Calculated properties

When a surface Hf atom (bonded to 6 O, and to O of the adsorbate; 3.2 Å below the adsorbate-free surface's top heavy atom) beside intact adsorbed HCOOH on OH-terminated amorphous HfO2 (6.7 OH nm⁻²) (adsorbed at an areal density of 0.84/nm²) is calculated with r2SCAN on r2SCAN+rVV10 geometries (remark: one small patch, and a learned potential made the glass; at best metastable, as a reacted form is lower), the initial-state Bader charge of Hf (no core hole) is 2.65 e and the Bader charge on Hf in the core-hole state, including the charge of the hole is 2.79 e.